| Formula | Space group | Theory | Result |
|---|---|---|---|
| FeMg₂AmH₈ | P3̄m1 | r2SCAN | volume 9 Å³/atom |
| Mn₅Nb₄Ta | P4/mmm | r2SCAN | interband ε2 (0.5 eV) 4.5; interband ε2 (0.75 eV) 2.9; interband ε2 (1 eV) 13; interband ε2 (1.25 eV) 25; interband ε2 (1.5 eV) 35; interband ε2 (2 eV) 46 |
| Co2P2O7 | P21/c | r2SCAN+U | field gradient Vzz (Co) -7.55 ×10²¹ V/m²; field gradient's asymmetry (Co) 0.92; quadrupole coupling size (Co) 76.7 MHz; highest NQR line (Co) 14.9 MHz; field gradient Vzz (P) 6.34 ×10²¹ V/m²; field gradient's asymmetry (P) 0.13 |
| CoCd₂Br₆ | P3̄1m | HSE06 | sizes of the largest moments within atomic spheres (Co) 2.69 μB |
| Y₄PSeS₂ | P2/m | r2SCAN | volume 22 Å³/atom |
| V₂ZrCaO₇ | C2 | r2SCAN+U | net moment 0.2 μB/atom |
| InNb₂Ti₂ | C2/m | r2SCAN | colour CIELAB (L*) 80; colour CIELAB (a*) 0.00; colour CIELAB (b*) 1; colour CIELAB (C*) 1 |
| Ag₂ZrMg₃ | P4/mmm | r2SCAN | mean Bader charge (Mg) 1.42 e; mean Bader charge (Zr) -1.01 e; mean Bader charge (Ag) -1.63 e |
| C8H9Cl2NO4 | P-1 | r2SCAN+rVV10 | bulk modulus 15 GPa |
| ZnPt₂Mg₃ | Cmmm | r2SCAN | absorption of a small sphere in water (400 to 700 nm) 18 μm²/μm³; absorption of a small sphere in water (700 to 1350 nm) 2.1 μm²/μm³ |
| BaAg7Al5 | Imm2 | r2SCAN | interband ε2 (3 eV) 10; interband ε2 (5 eV) 4.7 |
| WGd₂O₆ | P2/c | r2SCAN | nearest neighbours (W–O) 1.84 Å; nearest neighbours (Gd–O) 2.27 Å |
| Rh₄Sr₃Si₄ | I4̄3m | r2SCAN | unscreened plasma energy of free electrons 2.18 eV; lowest plasmon 14.22 eV; plasmonic quality −ε1/ε2 at 633 nm 0.03; sunlight absorbed by an opaque piece 46 %; daylight through a 10 nm film 40 %; mean interband ε2 from 800 to 2500 nm 42 |
| BaCo2GeP | I4mm | r2SCAN | width of hyperbolic range 0.00 eV; mean interband ε2 from 800 to 2500 nm 23 |
| La₂CaN | R3m | r2SCAN+rVV10 | energy of formation -0.8 eV/atom |
| HfY₃Cs₃S₈ | R3̄m | r2SCAN+rVV10 | mean Bader basin volume (Cs) 35.6 Å³; mean Bader basin volume (Y) 14.5 Å³; mean Bader basin volume (Hf) 12.6 Å³; mean Bader basin volume (S) 32.5 Å³ |
| CuPtBa₂ | P2₁/m | r2SCAN | mean Bader charge (Ba) 1.13 e; mean Bader charge (Pt) -1.57 e; mean Bader charge (Cu) -0.69 e |
| RuO₅P | C2/c | r2SCAN | electrons per atom (filled shells, Ru 4d) 5.6; band centre from the valence band top (filled shells, Ru 4d) -4.46 eV; electrons per atom (filled shells, P 3p) 1.0; band centre from the valence band top (filled shells, P 3p) -6.09 eV; electrons per atom (filled shells, O 2p) 4.9; band centre from the valence band top (filled shells, O 2p) -3.85 eV |
| Rh₂Mn₂O₇ | Fd3̄m | r2SCAN+U | permittivity at 633 nm (ε1) -0.77; permittivity at 633 nm (ε2) 5.1 |
| RbBeInBr4 | P21/m | r2SCAN+rVV10 | electron density of states mass 1.5 m_e; effective density of conduction states at 300 K 4.7e+19 per cm³; distance to the next conduction band 0.26 eV; hole mass 1.6 m_e; hole density of states mass 3.8 m_e; effective density of valence states at 300 K 1.9e+20 per cm³ |
| PtPdBa₂ | P2₁/m | r2SCAN | electrons per atom (filled shells, Ba 5p) 6.0; band centre from the Fermi level (filled shells, Ba 5p) -13.53 eV; electrons per atom (filled shells, Pd 4d) 9.7; band centre from the Fermi level (filled shells, Pd 4d) -2.25 eV; electrons per atom (filled shells, Pt 5d) 9.5; band centre from the Fermi level (filled shells, Pt 5d) -2.33 eV |
| Sn₃CoLa | I4mm | r2SCAN | states at the Fermi level 0.40 per eV per atom |
| Ga₃Zn₄AgY₂ | P4̄m2 | r2SCAN | interband ε2 (3 eV) 15; interband ε2 (5 eV) 7.8 |
| HfCu₂RbCl₈ | P1̄ | r2SCAN+rVV10 | cohesive energy with spin-orbit coupling 3.75 eV/atom |
| NiAgCsF₅ | Imma | r2SCAN+U | hole mass (along b) 6.6 m_e; hole mass (along a) 13 m_e |
| CdTl₃Li₃I₈ | R3̄m | r2SCAN+rVV10 | energy above hull 38 meV/atom; cohesive energy 2.61 eV/atom; density 5.54 g/cm³; formation energy with spin-orbit coupling -0.906 eV/atom |
| Cr2TiSe4 | Cm | r2SCAN | shear modulus 35.8 GPa; Young's modulus 91.2 GPa; Poisson ratio 0.27; density 5.46 g/cm³; hydrostatic bulk modulus 67.0 GPa; universal anisotropy index 0.15 |
| ReAcRb₂N₄ | Pmn2₁ | r2SCAN shifted to the HSE06 gap | onset of direct absorption at 1 per μm 3.45 eV; computed onset above band gap 0.44 eV; onset of direct absorption at 10 per μm 3.68 eV; direct absorption at 589 nm 0.00 per μm; efficiency of an ideal solar cell 0.5 μm thick by direct absorption 1.6 % |
| La6Co2In | C2/m | r2SCAN | reflectance (450 nm) 58 %; reflectance (550 nm) 59 %; reflectance (633 nm) 60 %; reflectance (650 nm) 59 % |
| PaCe₃Cs₃Se₈ | R3̄m | HSE06 | computed band gap 1.9 eV |
| Hf₂CN | R3̄m | r2SCAN | absorption of a small sphere in water (400 to 700 nm) 32 μm²/μm³; absorption of a small sphere in water (700 to 1350 nm) 7.4 μm²/μm³ |
| Pt₂NiTe₄ | C2/m | r2SCAN | states at the Fermi level 0.45 per eV per atom |